DFT results

r2SCAN run on IGZO (InGaZnO4) (space group P2/m), silicon–zinc defect pair (Si_Ga–Zn_Ga), cation-ordered cell, M = 1 μB at charge +1, M = 0 μB at charge 0 (remark: one charge would lose its carrier to a band; such values missed their lab check) finished: effective phonon frequency ħΩ for charge state +1 in the +1/0 configuration coordinate diagram = 30 meV, structural relaxation energy of the q = 0 state from the atomic positions of the q = +1 state = 0.39 eV, mean number of phonons emitted (Huang–Rhys factor) on relaxing in charge state 0 from the charge +1 geometry = 7.2, effective phonon frequency ħΩ for charge state 0 in the +1/0 configuration coordinate diagram = 37 meV, emission FWHM at 0 K for electron capture in charge state +1 = 0.37 eV
HSE06 run on monoclinic hafnia (space group P2_1/c), vacancy–hydrogen defect pair (V_Hf–H_i), M_tot = 0 μ_B at q = -1, M_tot = 1 μ_B at q = -2, metastable state at q = -2 (remark: one charge is never the lowest (negative U); one vibration describes it poorly; such values missed their lab check) finished: effective phonon frequency ħΩ for charge state -1 in the -1/-2 configuration coordinate diagram = 92 meV, mean number of phonons emitted (Huang–Rhys factor) on relaxing in charge state -2 from the charge -1 geometry = 120, effective phonon frequency ħΩ for charge state -2 in the -1/-2 configuration coordinate diagram = 32 meV
DD-r2SCAN run on wurtzite gallium nitride (space group P6_3mc), calcium–silicon defect pair (Ca_Ga–Si_Ga), overall spin moment 1 μB when the defect charge is +1, 0 μB when it is 0 (remark: such values missed their lab check) finished: effective phonon frequency ħΩ for charge state +1 in the +1/0 configuration coordinate diagram = 32 meV, structural relaxation energy of the q = 0 state from the atomic positions of the q = +1 state = 0.68 eV, mean number of phonons emitted (Huang–Rhys factor) on relaxing in charge state 0 from the charge +1 geometry = 17, effective phonon frequency ħΩ for charge state 0 in the +1/0 configuration coordinate diagram = 35 meV, emission FWHM at 0 K for electron capture in charge state +1 = 0.42 eV
r2SCAN run on monoclinic zirconium dioxide, substitutional iron on the zirconium site, overall spin moment 4 μB when the defect charge is 0, 5 μB when it is -1 (remark: the spin is unsure; such values missed their lab check) finished: effective phonon frequency ħΩ for charge state 0 in the 0/-1 configuration coordinate diagram = 34 meV, structural relaxation energy of the q = -1 state from the atomic positions of the q = 0 state = 1.15 eV, mean number of phonons emitted (Huang–Rhys factor) on relaxing in charge state -1 from the charge 0 geometry = 30, effective phonon frequency ħΩ for charge state -1 in the 0/-1 configuration coordinate diagram = 33 meV, emission FWHM at 0 K for electron capture in charge state 0 = 0.58 eV
r2SCAN run on diamond cubic silicon, boron–iron defect pair (B_Si–Fe_i), overall spin moment 4 μB when the defect charge is +1, 3 μB when it is 0 (remark: one charge would lose its carrier to a band; such values missed their lab check) finished: effective phonon frequency ħΩ for charge state +1 in the +1/0 configuration coordinate diagram = 16 meV, structural relaxation energy of the q = 0 state from the atomic positions of the q = +1 state = 0.05 eV, mean number of phonons emitted (Huang–Rhys factor) on relaxing in charge state 0 from the charge +1 geometry = 2.1, effective phonon frequency ħΩ for charge state 0 in the +1/0 configuration coordinate diagram = 23 meV
r2SCAN run on beta-silicon nitride, oxygen–oxygen defect pair (O_N–O_i), N site with Si coordination number 3 and average bond distance 1.73 Å, supercell moment 1 μB for charge 0, 0 μB for charge -1 (remark: such values missed their lab check) finished: effective phonon frequency ħΩ for charge state 0 in the 0/-1 configuration coordinate diagram = 39 meV, structural relaxation energy of the q = -1 state from the atomic positions of the q = 0 state = 1.26 eV, mean number of phonons emitted (Huang–Rhys factor) on relaxing in charge state -1 from the charge 0 geometry = 29, effective phonon frequency ħΩ for charge state -1 in the 0/-1 configuration coordinate diagram = 38 meV, emission FWHM at 0 K for electron capture in charge state 0 = 0.54 eV
r2SCAN run on alpha-quartz silica (space group P3_221), fluorine in an interstitial position, M_tot = 0 μ_B at q = +1, M_tot = 1 μ_B at q = 0, metastable state at q = 0 (remark: the same atoms are lower as another defect; such values missed their lab check) finished: effective phonon frequency ħΩ for charge state +1 in the +1/0 configuration coordinate diagram = 58 meV, structural relaxation energy of the q = 0 state from the atomic positions of the q = +1 state = 3.95 eV, mean number of phonons emitted (Huang–Rhys factor) on relaxing in charge state 0 from the charge +1 geometry = 92, effective phonon frequency ħΩ for charge state 0 in the +1/0 configuration coordinate diagram = 40 meV, emission FWHM at 0 K for electron capture in charge state +1 = 1.48 eV
HSE06 run on HfZrO4 (space group Pc), Sc on Hf's site next to interstitial H, net spin 1 μB at charge +1 and 0 μB at charge 0, in a metastable form at charge +1 (remark: such values missed their lab check) finished: effective phonon frequency ħΩ for charge state +1 in the +1/0 configuration coordinate diagram = 32 meV, structural relaxation energy of the q = 0 state from the atomic positions of the q = +1 state = 1.29 eV, mean number of phonons emitted (Huang–Rhys factor) on relaxing in charge state 0 from the charge +1 geometry = 32, effective phonon frequency ħΩ for charge state 0 in the +1/0 configuration coordinate diagram = 35 meV, emission FWHM at 0 K for electron capture in charge state +1 = 0.56 eV
HSE06 run on β-Ga2O3 (space group C2/m), N on O's site next to interstitial H, on the O site with 3 Ga neighbours at a mean 1.87 Å, net spin 1 μB at charge +1 and 0 μB at charge 0, in a metastable form at charge +1 (remark: one charge is never the lowest (negative U); such values missed their lab check) finished: effective phonon frequency ħΩ for charge state +1 in the +1/0 configuration coordinate diagram = 28 meV, structural relaxation energy of the q = 0 state from the atomic positions of the q = +1 state = 1.65 eV, mean number of phonons emitted (Huang–Rhys factor) on relaxing in charge state 0 from the charge +1 geometry = 37, effective phonon frequency ħΩ for charge state 0 in the +1/0 configuration coordinate diagram = 41 meV, emission FWHM at 0 K for electron capture in charge state +1 = 0.63 eV